Calculated properties

With r²SCAN, we obtain for the (0001) surface of MoIr3 in P63/mmc (4.4 Å film) a surface energy per unit area of 2.64 J m-2. With GGA-PBEsol, we obtain for the (100) surface of Zr<sub>2</sub>Ni<sub>2</sub>Sb in P4/mbm (film 10.2 angstroms in thickness) a surface energy per unit area of 1.86 J m-2. With vdW-DF, we obtain for the (11-20) surface of Al<sub>2</sub>BPAs<sub>2</sub> in P3m1 (film 7.5 angstroms in thickness) (remark: doubtful: it includes the strain energy of another functional's geometry) a surface energy per unit area of 0.42 J m-2. Calculations on the (11-20) surface of NiAgCu<sub>2</sub>Al<sub>6</sub> in P3m1 (film 6.2 angstroms in thickness) with HSE (remark: doubtful: it includes the strain energy of another functional's geometry) yield a surface energy per unit area of 1.15 J m-2.